First-principles data

r²SCAN+rVV10 predicts that polar o-HfO2 with 6.25% of the cations replaced by Y and 1.56% of the O sites left vacant as compensation (film constrained in plane to the (001) net of the polar phase, biaxially strained by -2%, own lowest-energy orientation, alloy modeled by one Hf30Y2O63 SQS) (remark: not checked against measurements) has a shortest edge of the pseudocubic cell of 4.934 Å, a middle edge of the pseudocubic cell of 5.140 Å and a longest edge of the pseudocubic cell of 5.267 Å.
DFT (PBEsol) predicts that K migration by the interstitial mechanism in zinc-blende GaAs [F-43m] (path: the lowest for long-range travel, charge +1) (remark: the same calculation in r2SCAN missed its lab check) has a migration volume (positive if pressure raises the barrier) of 1.6 Å³, a slope of the migration barrier with tensile biaxial strain in the (001) plane (minimum over orientations) of -35 meV/%, a slope of the migration barrier with tensile biaxial strain in the (001) plane (maximum over orientations) of 7 meV/%, a slope of the migration barrier with tensile strain under uniaxial stress along [110] (minimum over orientations) of -79 meV/% and a slope of the migration barrier with tensile strain under uniaxial stress along [110] (maximum over orientations) of 48 meV/%.
r²SCAN on r²SCAN+rVV10 geometries predicts that a surface Ti atom (bonded to 6 O; 1.5 Å below the adsorbate-free surface's top heavy atom) beside the adsorbed product of the step O-Ti(OMe)3* + H2O → O-Ti(OH)(OMe)2* + MeOH (earlier: Ti(OMe)4 monomer binds at O-H and loses OMe as MeOH) on OH-terminated anatase TiO2(001) (4.7 terminal OH nm⁻²) (at a coverage of 0.78/nm²) (remark: the real surface's full reconstruction is left out; the product may have lower forms) has a Bader charge of Ti (ground state) of 2.32 e and a Bader charge of Ti (with the core hole, counting its charge) of 2.12 e.
DFT (LDA) predicts that a 0°-aligned MgI2 van der Waals bilayer with no lateral offset (AbC AbC) (sites labeled bottom to top, uppercase for anions and lowercase for cations) (remark: not checked against measurements) has an interlayer spacing between the facing atomic planes of 3.376 Å, an interlayer shear mode of rigid layers of 13.7 cm-1 and an interlayer breathing mode of rigid layers of 26.4 cm-1.
LAK + Landauer transport gives Cu at the Σ11 (113)[1-10] symmetric tilt grain boundary in fcc Al (substituting for Al, 1.08 solute atoms per nm²) (remark: the same calculation in r2SCAN missed its lab check on pure metals' clean boundaries; may not be converged) a specific resistance added to the clean boundary's of 0.019 fΩ m², a specific resistance of 0.380 fΩ m², a mean electron reflection probability of 34.9 % and a Landauer conductance per area of 0.9175 ×10¹⁵ S/m².
r²SCAN-D4/SMD//B3LYP-D4 gives HF-mediated Al–As bond scission in the AlAs model cluster Al(OH)2(H2O)-AsH2 in water (3 additional explicit water molecules, 1 M etchant, pathway in which the metal first binds the incoming group) (remark: this method missed its lab check; includes the metal's uptake of water; the metal may hold too few waters) a Gibbs energy of the product complex relative to the separated reactants (25 °C) of -118.6 kJ/mol.
optB88-vdW//rev-vdW-DF2 predicts that SiHN(CH2CH(CH3)(O))(CH3)2 adsorbed on Ni(111) (remark: the same calculation in rev-vdW-DF2 missed its lab check) has a formation energy (against CH4(g), H2O(g), NH3(g), SiH4(g) and H2(g)) of 2.23 eV.
DFT (PBEsol) predicts that the band of the O-H stretch of hydrogen-bonded OH bonded to Si (2 modes per cell) at the reacting site after the step O-MoCl4* + N2H4 → O-MoCl3(NHNH2)* + HCl (earlier: MoCl5 binds at O-H and loses Cl as HCl) on α-cristobalite SiO2(101) with 4.9 single silanols per nm² (1.6 nm² cell) (remark: not checked against measurements; the product may have lower forms) has an infrared intensity (per cell, field normal to the surface) of 360 km/mol.